Na4BrI3 in Pm-3m, neutral sodium-on-bromine antisite defect, pure-element reservoirs, 32-atom supercell | vdW-DF | E_f: 4.77 eV
ScTaO4 in P2/m, neutral tantalum-site vacancy, pure-element reservoirs, 24-atom supercell | HSE06+D3(BJ) (remark: doubtful: it includes the strain energy of another functional's geometry) | E_f: 14.07 eV
Eu2Ag2PAs in P-6m2, neutral silver-site vacancy (next to 3 P), pure-element reservoirs, 24-atom supercell | MACE-MPA-0 (machine-learned potential) | E_f: 0.13 eV
ScAuOSe in P21, neutral selenium-on-gold antisite defect (2-fold site), pure-element reservoirs, 32-atom supercell | DFT-r2SCAN (remark: doubtful: it includes the strain energy of another functional's geometry) | E_f: 0.71 eV
TaNbW2Co8 in P3m1, neutral cobalt-site vacancy (site 1 of 4), pure-element reservoirs, 36-atom supercell | r2SCAN+rVV10 (remark: doubtful: it includes the strain energy of another functional's geometry) | E_f: -1.35 eV
MgZn3SeTe3 in Cm, neutral zinc-site vacancy (next to 4 Te), pure-element reservoirs, 32-atom supercell | PET-OMat-S+D3(BJ) (machine-learned potential) | E_f: 1.99 eV
BaPtIn5 in P4/mmm, neutral Pt vacancy, 28-atom cell, from the pure elements | DFT-r2SCAN | E_f: 2.56 eV
Ti3GaCN in P-3m1, neutral titanium-site vacancy (next to 3 N), pure-element reservoirs, 48-atom supercell | DFT (LDA) (remark: doubtful: it includes the strain energy of another functional's geometry) | E_f: 3.68 eV
Zr2O in P-31m, neutral oxygen-site vacancy (site 2 of 2), supercell size: 27 atoms, chemical potential limit: Zr-rich | BEEF-vdW (remark: doubtful: it includes the strain energy of another functional's geometry) | E_f: -0.12 eV
GaTaO4 in Pnc2, neutral tantalum-site vacancy, pure-element reservoirs, 24-atom supercell | DFT-r2SCAN | E_f: 18.03 eV
Rb2KOCl in Cmcm, neutral interstitial lithium atom, pure-element reservoirs, 30-atom supercell | DFT-HSE06 (remark: doubtful: it includes the strain energy of another functional's geometry) | E_f: 0.44 eV
KNiRhCl6 in P312, neutral nickel-on-chlorine antisite defect, pure-element reservoirs, 27-atom supercell | WC (remark: doubtful: it includes the strain energy of another functional's geometry) | E_f: 4.21 eV
KMgBi in P4/nmm, neutral Ar interstitial, 24-atom cell, from the pure elements | DFT-r2SCAN | E_f: 1.16 eV
SrAuZn2Sn in I4mm, neutral gold-site vacancy, pure-element reservoirs, 25-atom supercell | vdW-DF-cx (remark: doubtful: it includes the strain energy of another functional's geometry) | E_f: 1.34 eV
CuAl7 in P1, neutral interstitial carbon atom, supercell size: 32 atoms, chemical potential limit: Cu-rich | SevenNet-0 (machine-learned potential) | E_f: 0.99 eV
Mg3YPd4 in P4/mmm, neutral palladium-site vacancy, pure-element reservoirs, 32-atom supercell | SCAN (remark: doubtful: it includes the strain energy of another functional's geometry) | E_f: 1.52 eV
V7Ru in Im-3m, neutral vanadium-site vacancy (next to 8 V), supercell size: 32 atoms, chemical potential limit: Ru-rich | DFT-HSE06 (remark: doubtful: it includes the strain energy of another functional's geometry) | E_f: 2.25 eV
Zr2Pt3S5Se5 in P3m1, neutral selenium-site vacancy (site 5 of 5), pure-element reservoirs, 45-atom supercell | r2SCAN+rVV10 | E_f: 3.44 eV
Ru2CuO6 in P42/mnm, neutral interstitial hydrogen atom, pure-element reservoirs, 36-atom supercell | DFT-PBEsol | E_f: -0.90 eV
NbMo3S4Se4 in P-6m2, neutral selenium-site vacancy (next to 3 Mo), pure-element reservoirs, 36-atom supercell | PET-MAD-S 1.6 (machine-learned potential) (remark: doubtful: it includes the strain energy of another functional's geometry) | E_f: 2.49 eV
MgPt2Ga in P63/mmc, neutral platinum-site vacancy, pure-element reservoirs, 32-atom supercell | DFT-HSE06 (remark: doubtful: it includes the strain energy of another functional's geometry) | E_f: 1.44 eV
Ba2Pd4ZnAs3 in P-4m2, neutral zinc-on-arsenic antisite defect (4-fold site), pure-element reservoirs, 30-atom supercell | SevenNet-0 (machine-learned potential) | E_f: 0.37 eV
Y4As3Sb in Cmmm, neutral arsenic-site vacancy (site 1 of 2), pure-element reservoirs, 32-atom supercell | PET-OMAD-S (machine-learned potential) | E_f: 3.63 eV
KNaAu2Se2 in Amm2, neutral sodium self-interstitial, pure-element reservoirs, 24-atom supercell | BLYP (remark: doubtful: it includes the strain energy of another functional's geometry) | E_f: 0.73 eV